Simulation summary

Task: estimate the r2SCAN+rVV10 result for LiScSb (P4/nmm) (remark: the magnetic order is undecided).
Answer: largest local moment 0.45 Bohr magnetons, volume magnetization μ<sub>0M</sub> 0.12 T, absolute DOS spin polarization at E<sub>F</sub> 34 % and FM stabilisation energy against the most favourable competing order 2 meV per magnetic atom

Task: estimate the r2SCAN result for the (110) face of CsCl-type CaPd (Pm-3m, No. 221).
Answer: γ<sub>surf</sub> 0.8 J/m2

Task: estimate the r2SCAN result for Ba1 N2 Si1 (Cmce, No. 64).
Answer: minimum swap energy ΔE<sub>swap</sub> over pairs of unlike atoms 9.39 eV

Q: What does the study of a defect (r2SCAN+rVV10, against HSE06's band edges) give for Na in an interstitial position in In2 S1 Sn1 (I-42d, No. 122)?
A: The ΔH<sub>f</sub> of the defect at E<sub>F</sub> = E<sub>VBM</sub> + E<sub>g</sub>/2 in its most favorable growth limit is 0.78 eV and the midgap interstitial formation energy E<sub>form</sub> relative to the elemental phase is -0.78 eV.